Q: What does r2SCAN+rVV10 give for a Ti atom (bonded to 4 F, and to Ir of the surface) of intact adsorbed TiF4 on bare Ir(111) (coverage 0.98 per nm²)?
A: The shortest Ti–F bond length is 1.77 Å, the largest bond length d(Ti–F) is 1.97 Å, the titanium–iridium bond distance to the surface is 2.48 Å and the height relative to the topmost heavy atom of the surface before adsorption is 2.4 Å.

Task: estimate the HSE06 ΔSCF on r2SCAN+rVV10 geometries result for a surface Hf atom (bonded to 6 O, and to Cl of the adsorbate; 1.8 Å below the adsorbate-free surface's top heavy atom; one of 3 alike) beside reacted HfCl4 (split into Cl3Hf (on Hf and O) and Cl (on Hf)) on hydroxylated m-HfO$_2$($\bar{1}$11) with terminal and bridging OH coverages of 2.3 and 2.3 nm⁻² (adsorbed at an areal density of 0.76/nm²) (remark: its lab check passed, but had no case like this; its calibration, in a metal, may not carry over; other products may be lower; less sure for a transition metal in a compound).
Answer: Hf 4f7/2 XPS binding energy referred to the vacuum level of the surface before adsorption and calibrated to a single measured peak 21.41 eV

Q: What does CCSD(T)-corrected RPA+rSE//r2SCAN+rVV10 give for MeOH adsorbed on β-Si3N4(0001) with 6.0 NH2 and 6.0 NH per nm² (coverage 0.67 per nm², intact) (remark: not checked against measurements)?
A: The electronic adsorption energy ΔE$_{ads}$, exothermic negative is -0.46 eV.

Q: What does r2SCAN-D4//ωB97X-D3(BJ) give for the gas-phase dissociation Ta(NtBu)(NH2) → Ta(NtBu) + NH2 (remark: not checked against measurements)?
A: The D_0 is 4.16 eV.